{"compound": "Ca₄IrO₆", "space_group": "R3̄c", "system": "point defect Nb_Ir, 1 of 4 replaced", "method": "r2SCAN", "total magnetic moment per cell [μB]": 2, "largest on-site spin moment [μB]": 0.514}
{"compound": "As₆Ga₇P", "space_group": "Cm", "system": "point defect V_As⁰ (site 2 of 6), 28-atom supercell", "method": "r2SCAN", "average outward movement of the atoms coordinating the defect site [Å]": -0.197, "largest displacement of a host atom [Å]": 0.619}